First-principles data

Within PET-OMat-S (machine-learned potential), scandium monoselenide (space group Fm-3m) (lattice parameters set to ScS values) is found to have a bulk modulus of 145 GPa.